First-principles data

compound; space group; method; volume [Å3/atom]
V7TiSr32N32; P1; r²SCAN; 18.6